First-principles data

α-cristobalite SiO2(101) with a single-silanol density of 4.9 nm⁻², reaction O-SiMe(OMe)2* + H2O → O-SiMe(OH)(OMe)* + MeOH (co-reactant's ligand exchange; following O-H* + SiMe(OMe)3 → O-SiMe(OMe)2* + MeOH; the grafted Si is bonded to one O of the surface), 1.63 nm² cell by transition-state theory on RPBE//r2SCAN+rVV10 (remark: r2SCAN+rVV10 missed its lab check on barriers; a higher saddle may lie on the way) -> log10 of the rate of crossing the barrier in s⁻¹ (from the gas at 1 Torr, per free site, 100 °C) -14.9, log10 of the rate of crossing the barrier in s⁻¹ (from the gas at 1 Torr, per free site, 200 °C) -11.7, log10 of the rate of crossing the barrier in s⁻¹ (from the gas at 1 Torr, per free site, 300 °C) -9.6, log10 of the rate of crossing the barrier in s⁻¹ (from the gas at 1 Torr, per free site, 400 °C) -8.1, log10 of the rate constant of crossing the barrier in s⁻¹ (from the adsorbed state, 100 °C) -7.6, log10 of the rate constant of crossing the barrier in s⁻¹ (from the adsorbed state, 200 °C) -3.7
gas-phase reaction VCl4 + HCOOH → V(HCOO)Cl3 + HCl by ωB97X-D3(BJ) -> V-Cl distance (reacting bond in the first reactant) 2.12 Å, V-Cl Mayer bond order (reacting bond in the first reactant) 1.20, Hirshfeld charge on the V in the first reactant 0.34 e, H-O distance (reacting bond in the second reactant) 0.97 Å, H-O Mayer bond order (reacting bond in the second reactant) 0.95
HI* dissociation into H* and I* on Cl-covered Ru(0001) (6.9 Cl atoms nm⁻²), 1.02 nm² cell by harmonic transition-state theory on RPBE//rev-vdW-DF2 (remark: any barrier to entering the layer is left out) -> log10 of the reaction probability per collision from the gas (300 °C, if the layer doesn't block it) -9.6
amorphous 1:1:2 indium-gallium-zinc oxide, O atom (bonded to 1 In and 3 Zn at 1.96 to 2.22 Å), defect-free, quenched sample 7 by HSE06 on r2SCAN geometries (remark: such values missed their lab check; a learned potential made the glass) -> quadrupole coupling C_Q of ¹⁷O 2.65 MHz
InGaZnO4 in a low-density amorphous state at 5.24 g/cm³, O atom (neighbours Ga at 1.87 Å (which has 4 O), Ga at 1.87 Å (4 O), In at 2.20 Å (3 O); 3.92 Å from the defect) at an O vacancy holding one H (charge 0; as H on metal; the missing O was bonded to 1 In and 2 Zn; nearest metals Zn at 1.6 Å, Zn at 2.0 Å, In at 2.1 Å, Zn at 3.8 Å and In at 4.0 Å) by r²SCAN (remark: a learned potential made the glass; it may ionize in a larger cell; this form is never the stable one in HSE06) -> net s spin on the atom (in its PAW sphere) 0.012 electrons, net p spin on the atom (in its PAW sphere) 0.038 electrons
the reaction Ir(CH2CHCH2)3* + O* → Ir(CH2CHCH2)2* + CH2CH(CH2)O* on Ir(111) precovered with 5.0 O per nm², 1.61 nm² cell by RPBE//rev-vdW-DF2 (remark: a lower path may have been missed; only an estimate, as no saddle converged) -> activation barrier from the separately adsorbed reactants 2.00 eV
the gas-phase dissociative ionization e⁻ + GeCl2(PMe3) → GeCl(PMe3)⁺ + Cl + 2 e⁻ by CCSD(T)//ωB97X-D3(BJ) (remark: not checked against measurements) -> thermochemical threshold energy at 0 K 10.03 eV
layered hexagonal phase of GaN containing lithium at 4.17% and titanium at 8.33% of the cation sites, constrained to stay flat, stress-free, one quasi-random Ga42Ti4Li2N48 cell by r2SCAN+rVV10 -> volume per cation site 22.12 Å³, c/a ratio 1.394
TaF5 on the Si-terminated (10-12) surface of TaSi2 precovered with 13.8 H/nm², 1.53 nm² cell by rev-vdW-DF2 -> longest Ta-F bond length within the adsorbate 1.90 Å
fluorinated m-HfO2(-111) at a coverage of 18.3 F atoms nm⁻², surface Hf atom (bonded to 5 F and 2 O, and to O of the adsorbate; 1.0 Å below the adsorbate-free surface's top heavy atom) beside intact adsorbed SiMe3(OMe), coverage 0.76 per nm² by HSE06 ΔSCF on r2SCAN+rVV10 geometries (remark: its lab check passed, but had no case like this; the surface is metastable, as it has a lower form; its calibration, in a metal, may not carry over; a bond of the surface opens; less sure, as electrons probably drifted into a level that the hole pulls down; less sure for a transition metal in a compound) -> core-level Hf 4f7/2 binding energy (from the vacuum level of the adsorbate-free surface, calibrated to one measured line) 26.00 eV
aqueous cleavage of the Ge-O bond of Ge(GeH3)(OH)2-OGeH3 (a cluster model of germanium's native oxide) by water, 3 further explicit waters, in pure water, associative path by ωB97M-V/SMD//B3LYP-D4 (remark: this method missed its lab check) -> Gibbs energy of the reactant complex relative to the separated reactants (25 °C) 15.9 kJ/mol, Gibbs energy of the first transition state relative to the separated reactants (Ge-O forms and 2 H transfers, 25 °C) 90.8 kJ/mol, Gibbs energy of the intermediate relative to the separated reactants (adduct, 25 °C) 39.2 kJ/mol, Gibbs energy of the product complex relative to the separated reactants (25 °C) 22.4 kJ/mol
amorphous In-Ga-Zn oxide (In:Ga:Zn = 1:2:1), O atom (bonded to 2 In, 1 Ga and 1 Zn; 3.46 Å from the defect) at an O vacancy (charge 0; the missing O was bonded to 1 In, 1 Ga and 1 Zn; nearest metals Ga at 1.7 Å, Zn at 1.7 Å, In at 2.9 Å, Ga at 3.1 Å and Ga at 3.2 Å) by r²SCAN (remark: such values missed their lab check; a learned potential made the glass; includes a lasting rearrangement of the glass) -> quadrupole coupling C_Q of ¹⁷O 4.89 MHz, field-gradient asymmetry η 0.08
amorphous 2:3:1 indium-gallium-zinc oxide, O atom (bonded to 2 In and 1 Zn at 1.96 to 2.15 Å), defect-free, quenched sample 3 by r²SCAN (remark: such values missed their lab check; a learned potential made the glass; the sign means little, as η is near 1) -> quadrupole coupling C_Q of ¹⁷O 2.84 MHz, field-gradient asymmetry η 0.90
the gas-phase oxidative addition Ir(acac)(cod) + SiH2Cl2 → Ir(SiH2Cl)(acac)(cod)Cl, acac: acetylacetonate, cod: 1,5-cyclooctadiene by ωB97X-D3(BJ) -> Hirshfeld charge on the Ir in the product 0.26 e
amorphous TiSi2O6, one Xe atom by r2SCAN on r2SCAN+rVV10 geometries (remark: not checked against measurements; a learned potential made the glass) -> barrier to permeation (highest point of the easiest path through the glass, relative to the free gas, median over 5 cells) 3.13 eV
a single Si adatom on Al(100) by transition-state theory on RPBE with r2SCAN+rVV10's prefactor (remark: the same calculation in r2SCAN+rVV10 missed its lab check on barriers; may be too low, as the atom has already sunk at this saddle; the prefactor is assumed, and may be tenfold off) -> rate per path of exchange with a surface atom (25 °C) 770000 s⁻¹, rate per path of exchange with a surface atom (100 °C) 1.8e+07 s⁻¹, rate per path of exchange with a surface atom (250 °C) 6.6e+08 s⁻¹, rate per path of exchange with a surface atom (400 °C) 4.9e+09 s⁻¹